Calculated properties

We ran r2SCAN+rVV10 on a free-standing (010) film of 3 cation layers cut from polar orthorhombic (Pca21) Hf0.5Zr0.5O2 (polar axis c, Hf and Zr in alternate planes, bare) (remark: not checked against measurements; it may have no barrier to the lower form; only metastable) and found that its interlayer separation Δz between cation planes 1 and 2 (plane 1 on the higher-vacuum-level side) is 2.712 angstrom and its interlayer separation Δz between cation planes 2 and 3 (plane 1 on the higher-vacuum-level side) is 2.269 angstrom.
We ran r2SCAN+rVV10 on an m-HfO2 (111) slab in vacuum (P21/c, 5 cation layers) (ε_∥ = +3% (biaxial), no surface passivation) (remark: not checked against measurements) and found that its interlayer separation Δz between cation planes 1 and 2 (plane 1 at the surface, two-face average) is 2.732 angstrom and its interlayer separation Δz between cation planes 2 and 3 (plane 1 at the surface, two-face average) is 2.747 angstrom.
When a free-standing (001) film of 4 cation layers cut from polar orthorhombic (Pca21) ZrO2 (polar axis c, in-plane lattice relaxed, with areas as cut, bare, faces named by its polarization as cut) is calculated with r2SCAN+rVV10 (remark: not checked against measurements; the film left that phase as it relaxed, and what it became depends on the search), the distance between cation planes 1 and 2, counting from the positively polarised side is 2.441 angstrom, the distance between cation planes 2 and 3, counting from the positively polarised side is 2.884 angstrom and the distance between cation planes 3 and 4, counting from the positively polarised side is 2.441 angstrom.